compound & symmetry & system & method & remark & result & lab value \\
\hline
Lu2Pd2Pb & P4/mbm & - & r2SCAN meta-GGA & - & density of states within about 0.2 eV of the Fermi energy 0.484 states/eV per atom & - \\
B2 AlCo & - & - & DFT (PBE) & - & density of states within about 0.2 eV of the Fermi energy 0.429 states/eV per atom & - \\
SnPbGeTe$_{4}$ & R3m, rhombohedral & two-dimensional (2D) nanosheet, 1 layer & rev-vdW-DF2 & - & density of states within about 0.2 eV of the Fermi energy 0.582 states/eV per atom & - \\
NiFe$_{2}$ & - & slab model of the (10$\bar{1}$0) surface, about 10 Å thick ({211} on the underlying cubic axes), with Ru for the outermost Fe & DFT-LDA & - & density of states within about 0.2 eV of the Fermi energy 1.575 states/eV per atom; degree of spin polarisation around E$_{F}$ -7.28 %; largest single-site spin moment (m$_{max}$) 2.319 μ_B & - \\
B2 CoFe & Pm-3m & (110) surface, 7.9 Å film & DFT (PBEsol) & - & density of states within about 0.2 eV of the Fermi energy 0.658 states/eV per atom; degree of spin polarisation around E$_{F}$ -59.84 %; largest single-site spin moment (m$_{max}$) 2.848 μ_B & - \\
PdNiSi & Amm2 & (010) surface, 16.9 Å film & DFT (PBEsol) & - & density of states within about 0.2 eV of the Fermi energy 0.315 states/eV per atom & - \\
cubic LuH$_{2}$ & - & (110)-oriented surface, 3.5 Å film & DFT (PBE) & - & density of states within about 0.2 eV of the Fermi energy 0.286 states/eV per atom & - \\
Mg$_{2}$Li$_{3}$ & C2/m, monoclinic & (001)-oriented surface, 8.9 Å film & PBEsol+D3(BJ) & - & density of states within about 0.2 eV of the Fermi energy 0.526 states/eV per atom & - \\
NiAs-type CuSn & P6$_{3}$/mmc, hexagonal & (10$\bar{1}$0)-oriented surface, 3.6 Å film & r2SCAN meta-GGA & - & density of states within about 0.2 eV of the Fermi energy 0.481 states/eV per atom & - \\
ZrHfCN & Pmn2$_{1}$, orthorhombic & - & DFT (PBE) & - & density of states within about 0.2 eV of the Fermi energy 0.345 states/eV per atom; Voigt–Reuss–Hill shear modulus 146.6 GPa; Hill Young's modulus E$_{H}$ 363.8 GPa & - \\
epsilon-Ti$_{2}$N & - & (001)-oriented surface, 7.6 Å film & DFT (PBE) & - & density of states within about 0.2 eV of the Fermi energy 0.974 states/eV per atom & - \\
AlSc$_{2}$ & - & slab model of the (11$\bar{2}$0) surface, about 7 Å thick, with Zr for the outermost Sc & DFT-LDA & - & density of states within about 0.2 eV of the Fermi energy 1.506 states/eV per atom & - \\
TaZrHfS$_{6}$ & Cm, monoclinic & two-dimensional (2D) nanosheet, 1 layer & PBE+D3(BJ) & - & density of states within about 0.2 eV of the Fermi energy 0.314 states/eV per atom & - \\
AlMnY & P4/nmm, tetragonal & (100)-oriented surface, 4.2 Å film & r2SCAN meta-GGA & doubtful & density of states within about 0.2 eV of the Fermi energy 0.738 states/eV per atom & - \\
B2 GaCo & Pm-3m & (110) surface, 16.3 Å film & DFT (PBE) & - & density of states within about 0.2 eV of the Fermi energy 0.605 states/eV per atom & - \\
CdI2-type FeBr$_{2}$ & P$\bar{3}$m1, trigonal & - & rVV10 & - & density of states within about 0.2 eV of the Fermi energy 0.987 states/eV per atom; average Fermi velocity 1.230 10⁵ m/s; degree of spin polarisation around E$_{F}$ -100 %; largest single-site spin moment (m$_{max}$) 3.467 μ_B & ordered moment 4.4 μB (hexagonal, for Fe, neutron diffraction) \\
Ni$_{2}$Pd$_{3}$PtSi$_{3}$ & Amm2, orthorhombic & (010)-oriented surface, 5.3 Å film & DFT (PBEsol) & - & density of states within about 0.2 eV of the Fermi energy 0.356 states/eV per atom & - \\
NiCo$_{2}$Si$_{6}$ & P$\bar{3}$m1, trigonal & (11$\bar{2}$0)-oriented surface, 5.7 Å film & DFT (PBE) & - & density of states within about 0.2 eV of the Fermi energy 0.534 states/eV per atom & - \\
Cu3Sn & P63/mmc & (0001) surface, 4.3 Å film & WC & - & density of states within about 0.2 eV of the Fermi energy 0.477 states/eV per atom & - \\
CuSn4 & Ccce & (010) surface, 18.1 Å film & PBE+D3(BJ) & - & density of states within about 0.2 eV of the Fermi energy 0.512 states/eV per atom & - \\
TiVC2 & P4/mmm & - & DFT-LDA & - & density of states within about 0.2 eV of the Fermi energy 0.409 states/eV per atom; average Fermi velocity 4.471 10⁵ m/s & - \\
ordered NbAs$_{0.5}$P$_{0.5}$ & Imm2, orthorhombic & (100)-oriented surface, 5.1 Å film & DFT (PBE) & - & density of states within about 0.2 eV of the Fermi energy 0.815 states/eV per atom & - \\
Ta3Ge4Si2 & C2 & (001) surface, 20.0 Å film & optB86b-vdW & - & density of states within about 0.2 eV of the Fermi energy 0.548 states/eV per atom & - \\
Mo$_{2}$W$_{3}$Nb$_{2}$ & C2/m, monoclinic & - & DFT (PBEsol) & - & density of states within about 0.2 eV of the Fermi energy 0.453 states/eV per atom & - \\